Calculated properties

* amorphous Al2O3 with a surface fluorine density of 7.2 nm⁻², surface Al atom (bonded to F and 4 O, and to O of the adsorbate; 1.7 Å below the adsorbate-free surface's top heavy atom) beside intact adsorbed EtOH, coverage 0.90 per nm²: r2SCAN+rVV10 (remark: one small patch, and a learned potential made the glass; the surface is metastable, as it has a lower form) r(Al-F) 1.82 Å, distance from Al to its nearest bonded O neighbour 1.84 Å, length of the longest aluminum–oxygen bond 2.11 Å, Al(surface)-O(adsorbate) bond distance 1.91 Å